DFT results

At the rev-vdW-DF2//r2SCAN+rVV10 level, the ligand transfer F* + TiBr4 → Br* + TiFBr3, which hands Br to a top Ga atom (originally bonded to 3 F and 2 O) on fluorinated β-Ga<sub>2</sub>O<sub>3</sub>(010) with 11.6×10¹⁴ F/cm² (periodic surface cell, 1.37 nm² in area) (remark: r2SCAN+rVV10 missed its lab check on barriers; a higher saddle may lie on the way; a more strongly bound state lies off this path; the surface is metastable, as it has a lower form) shows an effective activation energy E<sub>a</sub>,eff (largest uphill climb from any state to a later one, desorption included) of 0.51 eV.

At the rev-vdW-DF2//r2SCAN+rVV10 level, the reaction O-GeI3* + H → O-GeI2* + HI (ligand's removal by a hydrogen atom; following O-H* + GeI4 → O-GeI3* + HI; the grafted Ge is bonded to one O of the surface) on (101)-oriented alpha-cristobalite SiO<sub>2</sub> with a silanol number of 4.9 OH/nm2 (all single silanols) (simulation box cross-sectional area: 1.63 nm2) (remark: not checked against measurements; no saddle was found) shows a maximum rise in energy from any state to a later one on the full reaction and desorption profile of 0.35 eV.